DFT results

HSE06 on r²SCAN geometries predicts that an O atom (bonded to 1 Ga and 2 Zn; to 1 Ga and 3 Zn without the defect; 1.80 Å from the defect) at an O vacancy holding two H (charge +2; as one H on metal and a hydroxyl; the missing O was bonded to 2 In and 2 Zn; nearest metals Zn at 1.9 Å, In at 2.2 Å, In at 2.5 Å, Zn at 2.6 Å and Ga at 3.3 Å) in a-InGaZnO (In:Ga:Zn = 1:1:2) (remark: such values missed their lab check; a learned potential made the glass) has an oxygen-17 quadrupolar coupling C_Q of 4.42 MHz.

HSE06 on r²SCAN geometries gives an O atom (bonded to 3 In and 1 Ga; 3.89 Å from the defect) at interstitial H (charge -1; as a hydroxyl; nearest metals In at 2.3 Å, Zn at 2.3 Å, Zn at 2.6 Å, In at 2.7 Å and In at 2.8 Å) in a-InGaZnO (In:Ga:Zn = 3:1:1) (remark: such values missed their lab check; a learned potential made the glass; it may ionize in a larger cell; metals trap two of the electrons, and in HSE06 such forms are almost never as stable as charge +1) an oxygen-17 quadrupolar coupling C_Q of 2.28 MHz.

HSE06 on r²SCAN geometries predicts that an O atom (bonded to 1 In and 2 Ga; 3.77 Å from the defect) at interstitial H (charge -1; as a hydroxyl; nearest metals Ga at 2.3 Å, In at 2.6 Å, In at 2.8 Å, Ga at 3.0 Å and In at 3.3 Å) in a-InGaO (In:Ga = 3:1) (remark: such values missed their lab check; a learned potential made the glass; the structure isn't a minimum in HSE06; it may ionize in a larger cell; metals trap two of the electrons, and in HSE06 such forms are almost never as stable as charge +1; includes a lasting rearrangement of the glass) has an oxygen-17 quadrupolar coupling C_Q of 4.15 MHz.

r²SCAN with semicore states predicts that an O atom (bonded to 1 In, 1 Ga and 1 Zn at 1.80 to 2.12 Å) in a-InGaZnO (In:Ga:Zn = 10:1:1) (defect-free, quenched sample 6) (remark: such values missed their lab check; a learned potential made the glass) has an oxygen-17 quadrupolar coupling C_Q of 5.35 MHz.

r²SCAN predicts that an O atom (bonded to 3 In and 1 Zn; 3.78 Å from the defect) at an O vacancy (charge 0; the missing O was bonded to 3 In and 1 Ga; nearest metals In at 1.9 Å, In at 2.1 Å, In at 2.3 Å, Ga at 2.9 Å and Zn at 3.3 Å) in a-InGaZnO (In:Ga:Zn = 3:1:2) (remark: such values missed their lab check; a learned potential made the glass) has an oxygen-17 quadrupolar coupling C_Q of 3.36 MHz and an electric field gradient asymmetry parameter of 0.59.

r²SCAN gives an O atom (bonded to 1 In and 3 Zn; 3.98 Å from the defect) at interstitial H (charge -1; as a hydroxyl; nearest metals Zn at 2.5 Å, Zn at 2.6 Å, Zn at 2.7 Å, Zn at 2.7 Å and In at 2.9 Å) in a-InZnO (In:Zn = 1:3) (remark: such values missed their lab check; a learned potential made the glass; it may ionize in a larger cell; metals trap two of the electrons, and in HSE06 such forms are almost never as stable as charge +1; includes a lasting rearrangement of the glass) an oxygen-17 quadrupolar coupling C_Q of -2.11 MHz and an electric field gradient asymmetry parameter of 0.54.

HSE06 on r²SCAN geometries gives an O atom (bonded to 3 In and 1 Zn; 3.62 Å from the defect) at an O vacancy (charge 0; the missing O was bonded to 3 In; nearest metals In at 1.9 Å, In at 2.0 Å, In at 2.5 Å, Zn at 3.0 Å and Zn at 3.1 Å) in a-InZnO (In:Zn = 2:1) (remark: such values missed their lab check; a learned potential made the glass) an oxygen-17 quadrupolar coupling C_Q of 3.99 MHz.

HSE06 on r²SCAN geometries gives an O atom (bonded to 3 In and 1 Zn; 3.15 Å from the defect) at an O vacancy (charge +2; the missing O was bonded to 1 In and 2 Zn; nearest metals Zn at 2.0 Å, Zn at 2.1 Å, In at 2.3 Å, Zn at 3.2 Å and In at 3.6 Å) in amorphous In-Zn oxide (In:Zn = 5:1) (remark: such values missed their lab check; a learned potential made the glass) an oxygen-17 quadrupolar coupling C_Q of 5.47 MHz.

LAK on r²SCAN geometries predicts that an O atom (bonded to 3 In and 1 Ga at 1.87 to 2.31 Å) in a-InGaZnO (In:Ga:Zn = 3:2:1) (defect-free, quenched sample 5) (remark: such values missed their lab check; a learned potential made the glass; the sign means little, as η is near 1) has an oxygen-17 quadrupolar coupling C_Q of -1.89 MHz.

r²SCAN with semicore states gives an O atom (bonded to 2 Ga and 1 Zn at 1.85 to 1.86 Å) in a-InGaZnO (In:Ga:Zn = 4:1:1) (defect-free, quenched sample 7) (remark: such values missed their lab check; a learned potential made the glass) an oxygen-17 quadrupolar coupling C_Q of 4.91 MHz.

LAK on r²SCAN geometries predicts that an O atom (bonded to 1 In, 1 Ga and 2 Zn at 1.94 to 2.22 Å) in a-InGaZnO (In:Ga:Zn = 1:4:1) (defect-free, quenched sample 5) (remark: such values missed their lab check; a learned potential made the glass; the sign means little, as η is near 1) has an oxygen-17 quadrupolar coupling C_Q of 2.38 MHz.

LAK on r²SCAN geometries gives an O atom (bonded to 4 In; 3.43 Å from the defect) at an O vacancy holding two H (charge 0; as two H on metals; the missing O was bonded to 2 In and 2 Zn; nearest metals Zn at 1.9 Å, In at 2.4 Å, Zn at 2.6 Å, In at 2.8 Å and Zn at 3.0 Å) in amorphous In-Zn oxide (In:Zn = 1:2) (remark: such values missed their lab check; a learned potential made the glass) an oxygen-17 quadrupolar coupling C_Q of 1.95 MHz.

HSE06 on r²SCAN geometries predicts that an O atom (bonded to 1 In, 1 Ga and 2 Zn; 2.87 Å from the defect) at an O vacancy holding one H (charge -1; as H on metal; the missing O was bonded to 1 In, 1 Ga and 2 Zn; nearest metals Ga at 1.7 Å, Zn at 1.9 Å, In at 2.1 Å, Zn at 2.2 Å and Zn at 3.4 Å) in amorphous InGaZnO$_4$ cooled from the melt at 270 K/ps (remark: such values missed their lab check; a learned potential made the glass; metals trap two of the electrons, and in HSE06 such forms are almost never as stable as charge +1) has an oxygen-17 quadrupolar coupling C_Q of 3.36 MHz.

r²SCAN gives an O atom (bonded to 1 In and 3 Zn; 2.69 Å from the defect) at interstitial H (charge -1; as H on metal; nearest metals In at 1.9 Å, In at 2.1 Å, Zn at 2.7 Å, Zn at 2.9 Å and In at 3.1 Å) in a-InGaZnO (In:Ga:Zn = 5:1:6) (remark: such values missed their lab check; a learned potential made the glass; usually not the lowest form at this charge) an oxygen-17 quadrupolar coupling C_Q of 1.78 MHz and an electric field gradient asymmetry parameter of 0.78.

LAK on r²SCAN geometries predicts that an O atom (bonded to 3 Ga; 3.45 Å from the defect) at an O vacancy holding one H (charge -1; as H on metal; the missing O was bonded to 2 Ga and 1 Zn; nearest metals Ga at 1.4 Å, Ga at 1.8 Å, Zn at 2.8 Å, Ga at 3.2 Å and Ga at 3.3 Å) in a-GaZnO (Ga:Zn = 5:1) (remark: such values missed their lab check; a learned potential made the glass; metals trap two of the electrons) has an oxygen-17 quadrupolar coupling C_Q of 4.92 MHz.

LAK on r²SCAN geometries predicts that an O atom (bonded to 2 In and 1 Zn at 1.92 to 2.13 Å) in amorphous In-Ga-Zn oxide (In:Ga:Zn = 2:1:2) (defect-free, quenched sample 6) (remark: such values missed their lab check; a learned potential made the glass) has an oxygen-17 quadrupolar coupling C_Q of 2.56 MHz.

HSE06 on r²SCAN geometries predicts that an O atom (bonded to 1 In and 2 Zn; to 2 In and 2 Zn without the defect; 1.67 Å from the defect) at interstitial H (charge +1; as a hydroxyl; nearest metals In at 2.5 Å, Ga at 2.5 Å, Zn at 2.9 Å, In at 2.9 Å and In at 3.1 Å) in a-InGaZnO (In:Ga:Zn = 5:1:3) (remark: such values missed their lab check; a learned potential made the glass; includes a lasting rearrangement of the glass; the sign means little, as η is near 1) has an oxygen-17 quadrupolar coupling C_Q of 2.49 MHz.

r²SCAN gives an O atom (bonded to 1 Ga and 2 Zn; to 2 Ga and 2 Zn without the defect; 3.39 Å from the defect) at an O vacancy (charge +2; the missing O was bonded to 2 Ga and 1 Zn; nearest metals Ga at 2.0 Å, Ga at 2.4 Å, Zn at 2.7 Å, Ga at 3.5 Å and Ga at 3.7 Å) in a-GaZnO (Ga:Zn = 1:1) (remark: such values missed their lab check; a learned potential made the glass) an oxygen-17 quadrupolar coupling C_Q of -4.88 MHz and an electric field gradient asymmetry parameter of 0.36.

r²SCAN predicts that an O atom (bonded to 1 In and 2 Ga; 2.61 Å from the defect) at interstitial H (charge -1; as H on metal; nearest metals In at 1.8 Å, Ga at 2.5 Å, Ga at 2.7 Å, Ga at 2.9 Å and Ga at 3.0 Å) in a-InGaO (In:Ga = 1:5) (remark: such values missed their lab check; a learned potential made the glass; usually not the lowest form at this charge) has an oxygen-17 quadrupolar coupling C_Q of 5.80 MHz and an electric field gradient asymmetry parameter of 0.48.

LAK on r²SCAN geometries predicts that an O atom (bonded to 1 In and 2 Ga; 3.58 Å from the defect) at an O vacancy holding one H (charge +1; as H on metal; the missing O was bonded to 1 In, 1 Ga and 1 Zn; nearest metals Zn at 2.0 Å, Ga at 2.0 Å, In at 2.9 Å, Ga at 3.1 Å and Ga at 3.2 Å) in amorphous In-Ga-Zn oxide (In:Ga:Zn = 1:2:1) (remark: such values missed their lab check; a learned potential made the glass; the sign means little, as η is near 1) has an oxygen-17 quadrupolar coupling C_Q of -3.49 MHz.

HSE06 on r²SCAN geometries gives an O atom (bonded to 3 Ga; 1.70 Å from the defect) at interstitial H (charge +1; as a hydroxyl; nearest metals Ga at 2.4 Å, Ga at 2.4 Å, Ga at 2.5 Å, Ga at 2.5 Å and Ga at 2.6 Å) in Ga$_2$O$_3$ in the amorphous phase (remark: such values missed their lab check; a learned potential made the glass) an oxygen-17 quadrupolar coupling C_Q of 4.85 MHz.

LAK on r²SCAN geometries gives an O atom (bonded to 2 Ga and 1 Zn at 1.81 to 1.96 Å) in a-InGaZnO (In:Ga:Zn = 2:3:1) (defect-free, quenched sample 7) (remark: such values missed their lab check; a learned potential made the glass) an oxygen-17 quadrupolar coupling C_Q of 3.89 MHz.

LAK on r²SCAN geometries predicts that an O atom (bonded to 2 In and 1 Ga; to 3 In and 1 Ga without the defect; 3.66 Å from the defect) at interstitial H (charge -1; as a hydroxyl; nearest metals Ga at 2.5 Å, Ga at 2.6 Å, In at 2.7 Å, In at 3.2 Å and Ga at 3.2 Å) in a-InGaO (In:Ga = 1:2) (remark: such values missed their lab check; a learned potential made the glass; metals trap two of the electrons, and in HSE06 such forms are almost never as stable as charge +1) has an oxygen-17 quadrupolar coupling C_Q of 5.15 MHz.

LAK on r²SCAN geometries gives an O atom (bonded to 3 In at 2.03 to 2.11 Å) (the higher in coupling of 2 such) in amorphous In-Ga oxide (In:Ga = 2:1) (defect-free, quenched sample 7) (remark: such values missed their lab check; a learned potential made the glass) an oxygen-17 quadrupolar coupling C_Q of 5.05 MHz.